## Ir5 Rh1 Si4 in C2/m, #12
r2SCAN results
volume per atom: 14.0 Å3/atom

## Al7 As3 Bi2 P2 in R3m, #160
GFN1-xTB (tight binding) results
volume per atom: 25.4 Å3/atom